Task: estimate the r²SCAN result for Pd15Tl4Pb (space group P4/mmm).
Answer: volume per atom 17 Å³/atom

Q: What does the learned potential PET-MAD (on structures that it relaxed and DFT didn't) give for LiZnPS4 (space group I-4) (ion: Li, by: interstitial)?
A: The activation energy for interstitial lithium hopping from a machine-learning force field is 0.52 eV and the E_m (Li_i, 3D, MLIP) is 0.52 eV.